Within r2SCAN, PtPd<sub>6</sub>Au<sub>2</sub> (C2/m, No. 12) is found to have a separation of the closest pair of atoms of 2.736 Å.

Within r2SCAN, Lu<sub>5</sub>Ir<sub>2</sub> (C2/c, No. 15) is found to have a separation of the closest pair of atoms of 2.703 Å.

Cu<sub>2</sub>InGaSe<sub>2</sub>Te<sub>2</sub> (C2, No. 5) was studied in HSE06, where its separation of the closest pair of atoms equals 2.456 Å.

GaAlNSb (Cc, No. 9) was studied in HSE06, where its separation of the closest pair of atoms equals 1.932 Å.

Within r2SCAN, AgGa4Al3 (C2/m) is found to have a separation of the closest pair of atoms of 2.669 Å.

Within PBEsol, monoclinic Li2UTe3 (C2/m) is found to have a separation of the closest pair of atoms of 2.944 Å.

Fe<sub>8</sub>Co<sub>2</sub>Si (C2/m, No. 12) was studied in PBEsol, where its separation of the closest pair of atoms equals 2.402 Å.

Rb2CdZn2O4 (C2/m) was studied in HSE06, where its separation of the closest pair of atoms equals 1.944 Å.